Task: estimate the r2SCAN result for cubic BiHo3N [Pm-3m].
Answer: density 10.95 g cm⁻³ and N(EF) 0.69 per eV per atom

Task: estimate the PBE result for cubic Zn2Au3Li2 [I2_13].
Answer: density 10.09 g cm⁻³, formation energy ΔEcp relative to the most competing phases 88 meV per atom, atomization energy per atom 2.42 eV per atom and N(EF) 0.24 per eV per atom

Task: estimate the PBE result for tetragonal RuCr5B4 [P4/m].
Answer: density 7.28 g cm⁻³, formation energy ΔEcp relative to the most competing phases 57 meV per atom, atomization energy per atom 5.62 eV per atom and N(EF) 0.76 per eV per atom

Q: What does r2SCAN+D4 give for trigonal Nb2AsTe2 [P-3m1]?
A: The density is 7.28 g cm⁻³, the formation energy ΔEcp relative to the most competing phases is 24 meV per atom and the N(EF) is 0.66 per eV per atom.

Q: What does rev-vdW-DF2 give for orthorhombic HgTl2S2 [Cmce]?
A: The density is 7.28 g cm⁻³ and the formation energy ΔEcp relative to the most competing phases is 53 meV per atom.

Q: What does r2SCAN give for monoclinic Rb2VO6As [C2]?
A: The density is 3.58 g cm⁻³, the formation energy ΔEcp relative to the most competing phases is 2 meV per atom and the atomization energy per atom is 4.71 eV per atom.

Q: What does r2SCAN give for Cs2AgF6 [I4/mmm]?
A: The density is 4.36 g cm⁻³, the formation energy ΔEcp relative to the most competing phases is -36 meV per atom and the atomization energy per atom is 3.09 eV per atom.

Q: What does r2SCAN give for orthorhombic SnLi5 [Cmmm]?
A: The density is 2.31 g cm⁻³ and the atomization energy per atom is 2.15 eV per atom.